First-principles data

optPBE-vdW gives a 2D form of tungsten molybdenum selenide WMo$_{4}$Se$_{10}$ (Cm, no. 8) (2L) (remark: doubtful) an ionisation energy of 5.3 eV.

rVV10 gives a 2D form of titanium vanadium platinum selenide TiVPtSe$_{6}$ (Cm, no. 8) (1L nanosheet) an ionisation energy of 5.3 eV.

PBEsol gives the (100) surface of Ge3Si (P21/m) (13.7 Å film, hydrogen-capped) an ionisation energy of 4.3 eV.

PBEsol gives the (110) facet of beryllium cadmium selenide BeCdSe$_{2}$ (I$\bar{4}$2d, no. 122) (4.0 Å thick film) an ionisation energy of 6.2 eV.

MS-B86bl predicts that the (100) facet of indium gallium phosphide InGa$_{2}$P$_{3}$ (C2/m, no. 12) (17.9 Å thick film) has an ionisation energy of 4.6 eV.

HSE06 predicts that the (010) facet of strontium magnesium tin nitride SrMg$_{3}$SnN$_{4}$ (Cm, no. 8) (6.9 Å thick film) has an ionisation energy of 4.3 eV.

HSE06 predicts that the (11-20) surface of SrHgPb (P63mc) (7.5 Å film) has an ionisation energy of 3.8 eV.

HSE06 gives the (11$\bar{2}$0) facet of strontium phosphide Sr$_{2}$P (R$\bar{3}$m, no. 166) (8.8 Å thick film) an ionisation energy of 2.5 eV.